Calculated properties

Q: What does transition-state theory on ωB97M-V//r²SCAN+rVV10 give for the reaction [C2H3O2]* + Hf(MeCp)2Me(OMe) → Me* + [C2H3O2]Hf(MeCp)2(OMe) (Hf(MeCp)2Me(OMe) = methoxo(methyl)bis(methylcyclopentadienyl)hafnium) at a full inhibitor layer of acetic acid (bound by AcOH + NH2* → C2H3O2* + NH3; 4.3 per nm²), less one molecule per cell, on a-Si₃N₄ with 4.3 NH₂/nm² and 4.3 NH/nm² (surface cell area 1.16 nm², p = 10 Pa) (remark: not checked against measurements; an unconfirmed saddle; its edge-sharing tetrahedra may be unusually reactive; one patch of a glass that a learned potential made; the slab has a lower form; with estimated vibrations)?
A: The base-10 logarithm of the per-site net rate in s⁻¹ at 150 °C, assuming no competing reactions is -19.1, the base-10 logarithm of the per-site net rate in s⁻¹ at 250 °C, assuming no competing reactions is -16.4 and the base-10 logarithm of the per-site net rate in s⁻¹ at 350 °C, assuming no competing reactions is -14.6.

Q: What does ωB97M-V//ωB97X-D3(BJ) give for gaseous ZrCl(NH2) (name: amidochlorozirconium) (remark: the singlet is spin-contaminated, so the true gap may differ much; a ground state's spin is unsure)?
A: The E_el(S = 0) − E_el(S = 1) is 0.02 eV.